Simulation summary

| crystal | space group | functional | net spin moment [μ_B/atom] |
|---|---|---|---|
| Bi3AsO6 | C2/m | r2SCAN | 0.0 |